## TiAu2 intermetallic (I4/mmm), (101)-oriented surface, 9.5 Å thick layer
r2SCAN+D3(BJ)-ATM results
workfunction: 4.88 eV

## gold indium antimonide Au4In2Sb (R-3m), (10-11)-oriented surface, 9.3 Å thick layer
r2SCAN meta-GGA results
remark: doubtful: the cells may differ in a second way, such as a distortion that only some of them made, so their differences needn't come from the stated change
workfunction: 4.61 eV